According to r2SCAN meta-GGA, AlMn6Ge (space group P4/mmm, No. 123) has a ρλ of 18.0 ×10⁻¹⁶ Ω m², a largest intraband plasma frequency of 3.23 eV and a resistivity–mean free path product along the best axis of 15.6 ×10⁻¹⁶ Ω m².
According to r2SCAN meta-GGA, CoMo2B2 (space group P4/mbm, No. 127) has a ρλ of 16.9 ×10⁻¹⁶ Ω m², a ħω_p,min of 2.80 eV and a resistivity–mean free path product along the best axis of 16.5 ×10⁻¹⁶ Ω m².